Simulation summary

With r²SCAN, we obtain for SrSn2Se3 in P-3m1, #164 a hole effective mass (harmonic mean over directions) of 0.212 mₑ.

Calculations on TaNbN in P-3m1 with GGA-PBEsol yield a ρ(300 K) of 14.3 uOhm cm.

Calculations on AgCrO2 in Cmcm, #63 with r²SCAN yield a magnetic moment of 0.00 μB per atom.

Calculations on TiAu4 in I4/m, #87 ((110) biaxial strain, ε_∥ = +2.4%, ε_⊥ = 0) with mBEEF (remark: doubtful: the average over energy may be far from the value at the Fermi level itself, and can even change the other way) yield a mean density of states in a window of roughly ±0.2 eV centred on E_F of 0.602 states/eV per atom.

With r2SCAN+rVV10, we obtain for CoPt7Ge2 in Cm, #8 a cell volume per atom of 15.7 Å^3/atom.

Calculations on ZnZrO3 in Pnma, #62 with optB88-vdW yield a calculated minimum direct band gap of 3.281 eV.

With r²SCAN, we obtain for GePb2Te3 in P-3m1, #164 (pressurized to 2 GPa) a lowest ω_opt(Γ) (< 0 if imaginary) of -33.07 1/cm.

Calculations on Al4N3P in P-43m (+1.5% biaxial strain in the (001) plane) with r²SCAN (remark: without LO-TO splitting) yield a highest-frequency Γ mode without LO–TO splitting of 598 1/cm.

Calculations on MoCu3 in P4/mmm, #123 with BEEF-vdW yield an E_f of 0.13 eV atom⁻¹.

With r²SCAN, we obtain for CuSnBi in P6_3mc, #186 (pressurized to 1 GPa) a calculated band-gap energy of 0.00 eV.

Calculations on BaCaAs12 in Pm, #6 with r²SCAN (remark: doubtful) yield an E_f of -0.23 eV atom⁻¹.

Calculations on La3SnO in Pm-3m, #221 with r²SCAN yield an a-axis lattice constant of 5.060 angstrom, a density of 7.066 g/cm^3, an average nearest-neighbor distance of 2.740 angstrom, a distance from lanthanum to the closest atom in its first coordination shell of 2.530 angstrom and a largest La–ligand distance in the first coordination shell of 2.530 angstrom.

Calculations on RbMgSb in P4/nmm (at 0.5 GPa) with GGA-PBEsol (remark: doubtful) yield a ⟨ε_∞⟩ of 7.676 and a mean long-wavelength refractive index of 2.771.

With r²SCAN, we obtain for Mg2ScPd3 in P4/mmm, #123 a lowest ω_opt(Γ) (< 0 if imaginary) of 86.79 1/cm.

Calculations on InGaAs2 in Cm, #8 ((001) biaxial strain, ε_∥ = +1.5%, ε_⊥ = 0) with MACE-MPA-0 (machine-learned potential) yield an E_strain of 4.415 meV atom⁻¹ and a direction-averaged in-plane stress σ_ip (positive for tension) of 1.705 GPa.

With r2SCAN+D3(BJ)-ATM, we obtain for Na7SbO6 in R3, #146 a cell volume per atom of 12.7 Å^3/atom.

With GGA-PBEsol, we obtain for BaCaSnF8 in Cm, #8 a transverse sound velocity v_t of the polycrystalline aggregate of 1.939 km/s and a θ_D^el of 258.5 K.

With r²SCAN, we obtain for Ba2In in I4/mcm, #140 (remark: without LO-TO splitting) a highest-frequency Γ mode without LO–TO splitting of 91 1/cm.

Calculations on Mg2HgZnTe4 in Pmm2, #25 (+1.6% biaxial strain parallel to (100)) with r²SCAN yield an E_strain of 3.766 meV atom⁻¹ and a direction-averaged in-plane stress σ_ip (positive for tension) of 1.139 GPa.

Calculations on CsAlSi in P-6m2, #187 with AM05 yield a polycrystalline shear modulus in the Voigt-Reuss-Hill approximation of 21.33 GPa, a VRH Young's modulus of 52.38 GPa, an elastic constant C11 of 90.44 GPa, an elastic constant C12 of 29.81 GPa and an elastic constant C13 of 3.87 GPa.

Calculations on ZrW2Mo2C5 in P3m1, #156 with PBEsol+DMFT yield a largest paramagnetic-state d-shell local moment at long times of 0.062 Bohr magnetons, a largest instantaneous d-shell magnetic moment of 1.708 Bohr magnetons and a quasiparticle mass enhancement of 1.018.

With DFT-LDA, we obtain for RuCd2 in P4/mmm a maximum atom-resolved spin moment of 0.000 Bohr magnetons.

Calculations on PbNbP2O8 in C2/m, #12 with HSE (remark: without LO-TO splitting) yield a highest-frequency Γ mode without LO–TO splitting of 1199 1/cm.

Calculations on In4P3Bi in P-43m with r²SCAN yield an E_f of -0.22 eV atom⁻¹.